Compound & Symmetry & Case & Functional & Remark & Result \\
\hline
hexagonal ZnO (zinc oxide) & P6_3mc, hexagonal & Zn vacancy at the a-type threading edge dislocation, Burgers vector 1/3⟨11-20⟩, line along [0001], glide plane (1-100), core structure: 8 ring, one defect per 10.4 Å of line & r2SCAN meta-GGA & this method missed its lab check in Si; the core shifts or is rebuilt, so it depends on the defects' spacing & defect–dislocation binding energy at midgap EF, q = -1 at the core and q = -2 in the bulk, positive for attraction 2.32 eV; defect–dislocation binding energy for q = 0, positive for attraction 2.46 eV; defect–dislocation binding energy for q = -1, positive for attraction 2.42 eV; defect–dislocation binding energy for q = -2, positive for attraction 2.07 eV \\
glassy SnO2 & - & one H2O molecule, at one cell's bottleneck, in a ring of 5 Sn and 5 O atoms, centred 0.96 Å from the nearest atom of the undisturbed glass, closest contact H to O 1.33 Å, at the transition state & r2SCAN+rVV10 & a learned potential made the glass; bonds of the glass change; for the intact gas, which may also react with the glass; the barrier is only a lower bound for its path & harmonic vibrational frequency of the guest's highest mode with the glass atoms frozen 3390 cm^-1; 2nd highest harmonic frequency from the guest-only partial Hessian 2450 cm^-1; harmonic vibrational frequency of the guest's 3rd highest mode with the glass atoms frozen 1650 cm^-1; rigid-host harmonic frequency ω of guest mode 4 (in descending order of frequency) 1240 cm^-1; rigid-host harmonic frequency ω of guest mode 5 (in descending order of frequency) 870 cm^-1; rigid-host harmonic frequency ω of guest mode 6 (in descending order of frequency) 570 cm^-1 \\
bare Mo(110) surface & - & band of the scissor of CH2 bonded to C and three Mo (one mode per cell) at the reacting site before the step Et* + H* → C2H6 (earlier: C2H6 dissociates at a bond to H), cell area 1.1 nm² & DFT (PBEsol) & such values missed their lab check in r2SCAN+rVV10 & ν̃_harm 1260 cm^-1 \\
SiH3N(CH3)2* → SiH2N(CH3)2* + H* on Co/Si-terminated CoSi(100) with 3.2 Me-amd per nm² & - & 1.56 nm² cell, Me-amd: N,N'-dimethylacetamidinate & harmonic transition-state theory on RPBE//rev-vdW-DF2 & the layer has a lower arrangement that the search missed; any barrier to entering the layer is left out; may be too fast, as any rise to the separated fragments isn't counted & log10(reaction probability per collision from the gas) at 300 °C, site blocking by the layer ignored -19.2 \\
InP & F-43m & P vacancy at the In core of the perfect 60° dislocation, Burgers vector 1/2⟨110⟩, line along ⟨110⟩, glide plane (111), core structure: glide set, with a 5/7 ring and a single period, one defect per 16.7 Å of line & r2SCAN meta-GGA & this method missed its lab check in Si; includes the potential of a charged line, which depends on the cell & defect–dislocation binding energy for q = +1, positive for attraction 1.04 eV; defect–dislocation binding energy for q = -1, positive for attraction 1.69 eV \\
interstitial-type C defect near the boundary of non-crystalline Al2O3 on non-crystalline InGaZn4O7 & - & 5.7 Å into the amorphous InGaZn4O7 from interface 2, bonded to 3 O at charge +4, bonded to 1 In + 2 O at charge +2 & HSE06 hybrid DFT & one site in one model & total spin moment in charge state +2 0.00 μB; C–O bond length, the shortest bond of the C atom, in charge state +2 1.273 angstrom; IAO charge of the C atom, charge state +2 0.28 e \\
6-fold site of α-AlF3(01-12) & - & reaction Al* + 3 F* + 3 Zn(C2H5)2(g) → Al vacancy + Al(C2H5)3(g) + 3 ZnF(C2H5)(g) at a top Al atom (originally bonded to 6 F), 1.92 nm² surface cell & ωB97M-V//r2SCAN+rVV10 & r2SCAN+rVV10 missed its lab check on which materials etch & overall reaction energy per atom removed 7.82 eV \\
GeF3⁻ (aq) & - & trigonal-pyramidal geometry, singlet state & B3LYP-D4/C-PCM with no outer waters & - & highest normal-mode frequency (harmonic) 506 cm^-1 \\
reaction Cu(P(CH3)3)(acac)* → Cu(P(CH3)3)* + acac* on Al-terminated θ-CuAl2(001) precovered with 15.9 Al per nm² & - & 1.83 nm² cell, acac: acetylacetonate & harmonic transition-state theory on rev-vdW-DF2 & this method missed its lab check on clean surfaces' barriers; an adsorbed state may be short-lived; the saddle has no imaginary mode on a rigid slab; may be too fast, as any rise to the separated fragments isn't counted & log10 of the rate constant of the forward reaction in s⁻¹ at 200 °C 13.0; log10 of the rate constant of the forward reaction in s⁻¹ at 300 °C 13.1; log10 of the rate constant of the forward reaction in s⁻¹ at 400 °C 13.1 \\
Al(CH3)2Cl* → Al(CH3)Cl* + CH3* on the (110) face of IrAl, Al/Ir-terminated, with 2.9 PF3 nm⁻² preadsorbed & - & surface cell area 1.02 nm² & rev-vdW-DF2 & this method missed its lab check on clean surfaces' barriers; a bond is so stretched that an adsorbate may be little more than its pieces; it may split as it lands; the saddle has no imaginary mode on a rigid slab & activation barrier relative to the adsorbed reactant 0.21 eV \\
amorphous InGaZnO4 with 6.9 OH/nm² & - & band of the W-F stretch of F bonded to W (the 2nd highest in wavenumber of 3 such; one mode per cell) at the reacting site before the step O-WF5* + H2O → O-WF4(OH)* + HF (earlier: WF6 binds at O-H and loses F as HF), cell area 1.2 nm² & DFT (PBEsol) & not checked against measurements; one small patch, and a learned potential made the glass & per-cell infrared absorption intensity for light polarized normal to the surface 21 km/mol \\
oxygen vacancy in amorphous In–Ga–O (In:Ga = 1:5) & - & electron chemical potential at the CBM, 32 sampled sites that can bind excess electrons & HISS & a learned potential made the glass; not checked against measurements & fraction of sites with stable charge state +2 9 % \\
a-HfO2/a-InGaZnO4 stack & - & O atom (bonded to 1 H at 0.99 Å, 1 Zn at 1.99 Å and 1 In at 2.02 Å; bonded to the added H; 2.1 Å into the amorphous InGaZnO4 from the interface) at Si on Ga's site with added H (charge +2; 2.6 Å into the amorphous InGaZnO4 from the interface) in a stack & HSE06 ΔSCF & atoms' shifts narrowly missed their lab check; one small model of the interface; includes a wider rearrangement of the stack & ΔBE (O 1s, same atom, with defect minus without) 1.67 eV \\
gas-phase oxygen atom transfer reaction Ru(CO)3 + N2O → RuO(CO)3 + N2 & - & - & transition-state theory with Eckart tunneling on ωB97M-V//ωB97X-D3(BJ) & this method missed its lab check on rates; spin-contaminated; overstated, as the saddle lies below the reactants; a far lower saddle may exist & log10 of the high-pressure-limit rate constant (cm³ molecule⁻¹ s⁻¹) at 100 °C -13.0; log10 of the high-pressure-limit rate constant (cm³ molecule⁻¹ s⁻¹) at 200 °C -13.2; log10 of the high-pressure-limit rate constant (cm³ molecule⁻¹ s⁻¹) at 300 °C -13.2; log10 of the high-pressure-limit rate constant (cm³ molecule⁻¹ s⁻¹) at 400 °C -13.2 \\
V2N & P-31m & Pd on V's site, rich limits set by the pure elements or spontaneous vacancies, ignoring other compounds & PBEsol on r2SCAN geometries & not checked against measurements & solution energy of Pd under V-rich conditions, relative to bulk Pd 2.97 eV; solution energy of Pd under N-rich conditions, relative to bulk Pd 1.29 eV \\
OH-terminated α-cristobalite SiO2(101) with 4.9 single Si-OH groups per nm² & - & band of the antisymmetric Si-O stretch of OH bonded to Si (one mode per cell) at the reacting site before the step Si-O-H* + HfCl4 → Si-O-HfCl3* + HCl (earlier: SiCl4 binds at O-H and loses Cl as HCl, then H2O replaces the grafted group's Cl with OH, releasing HCl (three times)), cell area 1.6 nm² & r2SCAN+rVV10 & - & d_avg of the bonds involved in the stretching mode 1.623 angstrom; Cartesian interatomic force constant along the bond 28.0 eV/Å² \\